Simulation summary

DFT-r2SCAN run on monoclinic Pt2SnSb3 (Pm), neutral platinum-site vacancy (VPt) (next to 5 Sb and 1 Sn), 24 atoms/cell finished: average outward breathing displacement of the defect's nearest neighbours = -0.089 Å, maximum host-atom displacement = 0.128 Å
r2SCAN+rVV10 run on theta-TaN (P-6m2), Ni substituting for Ta, 1 in 18 finished: substitution energy = 3.77 eV
DFT-PBEsol run on monoclinic Ba2SrCaTe4 (P2/m) finished: harmonic mean of the directional hole effective masses = 0.332 m_0, Hill shear modulus = 19.92 GPa, Young's modulus (Voigt–Reuss–Hill average) = 50.16 GPa, Poisson's ratio (Voigt–Reuss–Hill average) = 0.259, longitudinal wave speed cL in a polycrystal = 3.495 km s⁻¹, polycrystalline shear wave velocity = 1.992 km s⁻¹
DFT-r2SCAN run on Sr3CoZnO6 (R-3c), Al substituting for Zn, 1 in 4 finished: largest single-site spin moment (m_max) = 0.681 μ_B
r2SCAN+SOC run on rhombohedral Nb3W (R-3m), neutral antisite tungsten on the niobium sublattice (WNb), 32 atoms/cell finished: DOS near EF (about ±0.4 eV) = 1.050 states/eV per atom
PET-MAD-S 1.6 (machine-learned potential) run on orthorhombic Ag2HgGeS2Se2 (Fmm2) finished: cell volume per atom = 24.9 A^3/atom
DFT-r2SCAN run on monoclinic Sc5SiS5(100) surface (C2/m), d_slab = 11.0 Å finished: electron work function = 3.70 eV
r2SCAN+rVV10 run on tetragonal Ru2Co2CuAl5(110) surface (P4/mmm), d_slab = 8.4 Å finished: DOS near EF (about ±0.2 eV) = 0.579 states/eV per atom
DFT-HSE06 run on monoclinic YO2(010) surface (C2/m), d_slab = 3.7 Å finished: calculated Eg (direct) = 4.153 eV
BEEF-vdW run on Ti5TaN6 (C2/m), neutral He interstitial, 36-atom cell, from the pure elements (remark: doubtful: it includes the strain energy of another functional's geometry) finished: formation energy = 5.25 eV
vdW-DF-C09 run on Sn2TeSe6 (C2/m) finished: E_f = -0.27 eV per atom
DFT-r2SCAN run on NbW6Mo (Cmmm), Ta substituting for Nb, 1 in 4 finished: DOS near EF (about ±0.4 eV) = 0.387 states/eV per atom